Computed values

HSE06 predicts that Cd2ZnNAs (#11) has a theoretical band gap of 0.0 eV.